Calculated properties

Calculations on H_i near the pseudomorphic Si0.5Ge0.5/Si(001) interface (4.1 Å into the Si from interface 1, bonded to 2 Si at charge +1, bonded to 1 Si at charge -1) with DFT (r2SCAN) (remark: one site in one model; the same calculation in HSE06 missed its lab check) yield an Et − Ev (+1/-1), Si0.5Ge0.5 of 0.07 eV. With hybrid DFT (HSE06), we obtain for V_O near the SiO2/Si0.5Ge0.5(001) interface, Si0.5Ge0.5 strained to Si (z = 0.7 Å into a-SiO2 (z = 0 at interface 2), bonding neighbors: 2 Si) (remark: one site in one model; one charge is only metastable; includes a wider rearrangement of the stack; the carrier is trapped on other atoms nearby; not converged with the cell's size; this method missed its lab check) an Et − Ev (0/-2), Si0.5Ge0.5 of 1.54 eV, a trap depth below the Si0.5Ge0.5 conduction band edge, 0/-2 transition of -0.80 eV, a (0/-2) charge transition level above the VBM of amorphous SiO2 of 6.17 eV, a (0/-2) charge transition level below the CBM of amorphous SiO2 of 1.31 eV, an Et − Ev (-1/-2), Si0.5Ge0.5 of 0.93 eV and a trap depth below the Si0.5Ge0.5 conduction band edge, -1/-2 transition of -0.20 eV.